DFT results

In3AlAs3Bi (space group R3m)
functional: PET-OMat-S (machine-learned potential)
bulk modulus K: 44 GPa

Ba3Zr2S4Te3 (space group I4mm)
functional: PBE
DOS within ~0.4 eV of E_F: 0.168 states/eV per atom

Na2CaNI (space group P4/mmm), -3% [100] uniaxial strain
functional: PBE+D2
energy relative to the unstrained structure: 4.092 meV per atom
uniaxial stress (tension positive): -2.012 GPa

Zn4SSe2Te (space group Pmm2), +2% strain along [100], no Poisson relaxation
functional: PBEsol
hole effective mass (harmonic mean over directions): 0.228 m0
energy relative to the unstrained structure: 2.664 meV per atom
uniaxial stress (tension positive): 2.151 GPa